DFT results

DFT (PBE) run on Mo6IrAu (Pm-3), (110) plane strained biaxially by +3%, remaining dimensions unchanged (remark: doubtful: the k-mesh, or the interpolation on it, may be too coarse) finished: shortest Au–X distance (X in the first shell) = 2.868 Å
DFT (PBE) run on Fe2CoAu (P4/mmm), (110) plane strained biaxially by -4.5%, remaining dimensions unchanged finished: shortest Au–X distance (X in the first shell) = 2.578 Å, maximum first-shell bond length around gold = 3.014 Å